Crystal & Case & Theory & Remark & Zn–O distance for the bond formed in the reaction, in the product [Å] & H–O distance for the bond formed in the reaction, in the product [Å] \\
\hline
OH-terminated amorphous InGaZnO$_4$ (6.9 OH/nm²) & reaction O-ZnEt* + H2O → O-Zn(OH)* + C2H6 (co-reactant's ligand exchange; following O-H* + ZnEt2 → O-ZnEt* + C2H6; the grafted Zn is bonded to two O of the surface), 1.16 nm² cell & r2SCAN+rVV10 & one patch of a glass that a learned potential made & 1.88 & 0.97 \\